{"formula": "Mo3Pt4Co", "sg": "Cmm2", "xc": "HSE06", "calculated Eg [eV]": 0.00}